r2SCAN gives pyrochlore In2Ge2O7 an ω_max(Γ) of the simulation cell of 817.7 1/cm.

PBE0 gives Al3AsSb2 (space group Imm2) (at 4.5 GPa) a calculated minimum direct band gap of 2.352 eV.

PET-OMAD-S+D3(BJ) (machine-learned potential) gives BeCd3Te4 (space group #156) a mean atomic volume of 30.0 Å^3/atom.

r2SCAN gives MgGeTeO6 (space group #149) a calculated density of 5.471 g/cm^3, an average nearest-neighbor distance of 1.929 Å, a cell length a of 4.969 Å, a lattice constant c of 4.550 Å and an average distance from the Mg site to its 6 nearest neighbors of 2.159 Å.

PBEsol gives Cd3PCl3 (space group #6) (remark: without LO-TO splitting) an ω_max(Γ) of 357 1/cm.

r2SCAN predicts that Mn3GaN (space group #115) (using the Mn3AgN cell parameters) has a density of electronic states g(E) within roughly 0.4 eV on either side of the Fermi level of 0.496 states/eV per atom, an ω_max(Γ) of the simulation cell of 579.8 1/cm and a largest atomic spin magnetic moment of 3.469 Bohr magnetons. In the lab, unstrained Mn3GaN (cubic, Pm-3m) shows an ordered moment of 2.34 μB (for Mn, 4.2 K).

PBEsol predicts that HfTa2V3C6 (space group P4/mmm) has a C33 of 690.0 GPa, a C44 of 180.8 GPa, a ν_VRH of 0.215, a speed of sound (longitudinal, polycrystalline) of 7.559 km/s, a S-wave velocity of the polycrystalline material of 4.552 km/s and an elastic Debye temperature θD of 691.5 K.

r2SCAN predicts that α-MgSO4 (2.5 GPa) has a polycrystalline shear modulus in the Voigt-Reuss-Hill approximation of 63.29 GPa, a Hill Young's modulus EH of 154.6 GPa, a ν_VRH of 0.221, a speed of sound (longitudinal, polycrystalline) of 7.489 km/s and a S-wave velocity of the polycrystalline material of 4.481 km/s.